Simulation summary

| compound | space group | case | theory | remark | result |
|---|---|---|---|---|---|
| diamond cubic Si | Fd-3m | N on Si's site next to interstitial Ni, net spin 1 μB at charge 0 and 0 μB at charge -1 | DD-r²SCAN | such values missed their lab check | reorganization energy in charge state 0, from the optimized geometry of charge state -1 0.12 eV; S (q = 0, from the q = -1 geometry) 6.2; ħΩ (charge 0, 0/-1 configuration coordinate) 20 meV; reorganization energy in charge state -1, from the optimized geometry of charge state 0 0.13 eV; S (q = -1, from the q = 0 geometry) 6.6; ħΩ (charge -1, 0/-1 configuration coordinate) 20 meV |
| diamond-cubic Ge | Fd-3m | Pt on Ge's site | DD-RSH-CAM | an unsure finite-size correction; unreliable, as a larger cell changes the relaxation energy greatly; this method missed its lab check on levels | relaxation energy E_rel (hole capture, initial charge -1) 0.13 eV |
| low quartz (silica) | - | F on the O site paired with a H interstitial, net spin 0 μB at charge +2 and 1 μB at charge +1, in a metastable form at charge +1 | HSE06 | one charge is never the lowest (negative U); the pair isn't bound at some charges; such values missed their lab check | reorganization energy in charge state +2, from the optimized geometry of charge state +1 2.93 eV |
| 4H-SiC | P63mc | B on C's site next to Mg on Si's site, on the hexagonal site of C and the hexagonal site of Si, net spin 0 μB at charge +3 and 1 μB at charge +2, in a metastable form at charge +2 | HSE06 | it has rearranged away from the named sites; the same atoms are lower as another defect; one charge is never the lowest (negative U); such values missed their lab check | reorganization energy in charge state +3, from the optimized geometry of charge state +2 0.51 eV; S (q = +3, from the q = +2 geometry) 9.9; ħΩ (charge +3, +3/+2 configuration coordinate) 46 meV; reorganization energy in charge state +2, from the optimized geometry of charge state +3 0.48 eV; S (q = +2, from the q = +3 geometry) 9.4; ħΩ (charge +2, +3/+2 configuration coordinate) 46 meV |
| monoclinic hafnium oxide | - | In on the Hf site paired with Lu on the Hf site, net spin 1 μB at charge -1 and 0 μB at charge -2, in a metastable form at charge -1 | DD-r²SCAN | one charge is never the lowest (negative U); the pair isn't bound at some charges; from an extrapolated curve; such values missed their lab check | reorganization energy in charge state -1, from the optimized geometry of charge state -2 1.00 eV; S (q = -1, from the q = -2 geometry) 33 |
| rutile tin dioxide | - | C on the O site, net spin 0 μB at charge 0 and 1 μB at charge -1 | DD-r²SCAN | one charge is never the lowest (negative U); a lower electronic state was found; such values missed their lab check | reorganization energy in charge state 0, from the optimized geometry of charge state -1 0.86 eV; S (q = 0, from the q = -1 geometry) 20; ħΩ (charge 0, 0/-1 configuration coordinate) 35 meV; reorganization energy in charge state -1, from the optimized geometry of charge state 0 0.87 eV; S (q = -1, from the q = 0 geometry) 20; ħΩ (charge -1, 0/-1 configuration coordinate) 36 meV |
| cuprite (cuprous oxide) | - | Cl on the O site, net spin 1 μB at charge 0 and 0 μB at charge -1, in a metastable form at charge 0 | HSE06 | it has rearranged away from the named sites; one charge is never the lowest (negative U); such values missed their lab check | reorganization energy in charge state 0, from the optimized geometry of charge state -1 0.27 eV; reorganization energy in charge state -1, from the optimized geometry of charge state 0 0.22 eV |
| wurtzite gallium nitride | P63mc, #186 | Fe on the Ga site paired with the N vacancy, net spin 5 μB at charge +3 and 4 μB at charge +2, in a metastable form at charge +2 | DD-r²SCAN | such values missed their lab check | reorganization energy in charge state +3, from the optimized geometry of charge state +2 0.79 eV; S (q = +3, from the q = +2 geometry) 35; ħΩ (charge +3, +3/+2 configuration coordinate) 20 meV; reorganization energy in charge state +2, from the optimized geometry of charge state +3 1.13 eV; S (q = +2, from the q = +3 geometry) 50; ħΩ (charge +2, +3/+2 configuration coordinate) 21 meV |
| monoclinic zirconia | P21/c, #14 | C on the O site, on the O site with 4 Zr neighbours at a mean 2.21 Å, net spin 0 μB at charge 0 and 1 μB at charge -1, in a metastable form at charge 0 | HSE06 | one charge is never the lowest (negative U); a lower electronic state was found; from an extrapolated curve; such values missed their lab check | reorganization energy in charge state -1, from the optimized geometry of charge state 0 3.90 eV |
| alpha-alumina | - | C on the Al site paired with the O vacancy, net spin 0 μB at charge +1 and 1 μB at charge 0, in a metastable form at charge 0 | r²SCAN | one charge is never the lowest (negative U); such values missed their lab check | reorganization energy in charge state +1, from the optimized geometry of charge state 0 1.61 eV; S (q = +1, from the q = 0 geometry) 20; ħΩ (charge +1, +1/0 configuration coordinate) 77 meV; reorganization energy in charge state 0, from the optimized geometry of charge state +1 1.57 eV; S (q = 0, from the q = +1 geometry) 21; ħΩ (charge 0, +1/0 configuration coordinate) 66 meV |
| anatase titanium dioxide | - | Cr on the Ti site, net spin 2 μB at charge +2 and 1 μB at charge +1 | HSE06 | the same atoms are lower as another defect; the spin is unsure; from an extrapolated curve; such values missed their lab check | reorganization energy in charge state +2, from the optimized geometry of charge state +1 1.14 eV; S (q = +2, from the q = +1 geometry) 26 |
| w-aluminum nitride | - | Sc on the Al site paired with a H interstitial, net spin 1 μB at charge 0 and 0 μB at charge -1 | HISS | one charge is never the lowest (negative U); such values missed their lab check | reorganization energy in charge state 0, from the optimized geometry of charge state -1 1.20 eV; S (q = 0, from the q = -1 geometry) 18; ħΩ (charge 0, 0/-1 configuration coordinate) 63 meV; reorganization energy in charge state -1, from the optimized geometry of charge state 0 1.49 eV; S (q = -1, from the q = 0 geometry) 20; ħΩ (charge -1, 0/-1 configuration coordinate) 72 meV |
| hafnium silicate (HfSiO4) | I41/amd, #141 | N on the O site, net spin 0 μB at charge +5 and 1 μB at charge +4, in a metastable form at charge +4 | HSE06 | it has rearranged away from the named sites; the same atoms are lower as another defect; a lower electronic state was found; an unsure charge correction; such values missed their lab check | reorganization energy in charge state +5, from the optimized geometry of charge state +4 3.54 eV; reorganization energy in charge state +4, from the optimized geometry of charge state +5 0.51 eV |
| beta-Si3N4 | P63/m | O on N's site next to a vacancy of N, on the N site with 3 Si neighbours at a mean 1.73 Å and the N site with 3 Si neighbours at a mean 1.74 Å, net spin 1 μB at charge -1 and 0 μB at charge -2 | r²SCAN | such values missed their lab check | reorganization energy in charge state -1, from the optimized geometry of charge state -2 0.98 eV; S (q = -1, from the q = -2 geometry) 27; ħΩ (charge -1, -1/-2 configuration coordinate) 30 meV; reorganization energy in charge state -2, from the optimized geometry of charge state -1 0.84 eV; S (q = -2, from the q = -1 geometry) 20; ħΩ (charge -2, -1/-2 configuration coordinate) 34 meV |
| zincblende gallium arsenide | F-43m, #216 | Cu on the Ga site paired with a H interstitial, net spin 1 μB at charge 0 and 0 μB at charge -1 | HSE06 | from an extrapolated curve; such values missed their lab check | reorganization energy in charge state 0, from the optimized geometry of charge state -1 0.07 eV; S (q = 0, from the q = -1 geometry) 5.3 |
| ZB indium phosphide | - | Sb on the In site, net spin 0 μB at charge +2 and 1 μB at charge +1 | DD-r²SCAN | such values missed their lab check | reorganization energy in charge state +2, from the optimized geometry of charge state +1 0.28 eV; S (q = +2, from the q = +1 geometry) 11; ħΩ (charge +2, +2/+1 configuration coordinate) 25 meV; reorganization energy in charge state +1, from the optimized geometry of charge state +2 0.28 eV; S (q = +1, from the q = +2 geometry) 11; ħΩ (charge +1, +2/+1 configuration coordinate) 24 meV |